Calculated properties

Formula & Symmetry & Case & Method & Remark & Result \\
\hline
HfVO4 & Pmn21 & - & PBEsol+U & - & maximum local spin moment 1.060 μ_B \\
V2TaNbO8 & C222 & - & PBEsol & - & maximum local spin moment 1.384 μ_B; ΔH_mix relative to VNbO4 (I-4m2) and VTaO4 (I-4m2) 1.375 meV/atom \\
In2GaSbAs2 & P3m1 & neutral antimony-site vacancy (VSb) (next to 3 Ga and 1 In), 36-atom simulation cell & r2SCAN+rVV10 & - & maximum local spin moment 0.071 μ_B \\
ScBi2FeO6 & R3 & - & r2SCAN+rVV10 & not the ground state & maximum local spin moment 3.856 μ_B \\
Ti2ZrVO8 & C222 & - & PBE & - & maximum local spin moment 0.719 μ_B \\
Pb6Zr3Ti3O17Cl & Cm & - & PBEsol+U & doubtful & maximum local spin moment 0.003 μ_B \\
SbTiNbO6 & P-1 & N substituting for O (site 4 of 6), 8.33% N & r2SCAN & doubtful & maximum local spin moment 0.574 μ_B \\
LaYNb2O8 & C2 & neutral La interstitial, 24-atom cell & PBE & - & maximum local spin moment 0.302 μ_B \\
Cs2Mg2Br3I3 & Pm & tellurium at the iodine position (TeI) (site 1 of 3), dopant: Te, 11.1% & PBEsol & - & maximum local spin moment 0.356 μ_B \\
NiBr2 & R-3m & two-dimensional crystal, 1-layer & r2SCAN+rVV10 & - & maximum local spin moment 1.538 μ_B \\
GdN & Fm-3m & (001) facet, 19.7-Å-thick slab & PBEsol & - & maximum local spin moment 6.813 μ_B \\
Fe3CoF8 & Cmmm & - & PBEsol & doubtful: the moment doesn't fit the electron count, so bands are partly filled on this k-mesh & maximum local spin moment 3.646 μ_B \\